First-principles data

- wurtzite GaN, complex of the gallium vacancy and a beryllium-on-gallium substitution, charge -1, spin 3/2, about C1 symmetry, nucleus: Ga with 4 N at 1.93 to 1.97 Å, 1.93 Å from the atom with the most spin: PBEsol on HSE06 geometries e²qQ/h for ⁶⁹Ga -10.9 MHz, net spin within the atom's Voronoi cell 0.001 electrons